According to r²SCAN, C14 WBe₂ has a shear elastic modulus of 186 GPa and an elastic modulus (E) of 439 GPa. At the strained cells' stresses (r2SCAN+rVV10) level, GaAsSe (space group R-3m) (temperature: 600, bands: hse06, carriers: electrons, doping: 19) shows a longitudinal elastic constant supplied to AMSET of 57 GPa. According to GGA-PBEsol, a (10-13)-oriented surface of ordered PdSb₀.₂₅As₀.₇₅ (space group P-6m2) has a surface energy of 0.74 J m-2. According to r²SCAN, marcasite-type RuSb₂ has a r2SCAN phonon thermal conductivity in the a direction at 300 K from Boltzmann transport theory of 23.88 W m-1 K-1, a BTE-calculated b-direction phonon thermal conductivity κ_ph at 300 K in r2SCAN of 24.55 W m-1 K-1, a lattice thermal conductivity along the c axis at 300 K (BTE, r2SCAN) of 23.23 W m-1 K-1, a mean free path above which phonons carry half of the heat at 300 K (Boltzmann transport, r²SCAN) of 56.9 nm, an isotropic average of the lattice thermal conductivity tensor at 300 K without isotopic disorder (phonon Boltzmann equation, r2SCAN meta-GGA) of 25.10 W m-1 K-1 and a four-phonon contribution to the total scattering rate of heat-carrying phonons at 300 K (BTE, r2SCAN) of 5.2 %.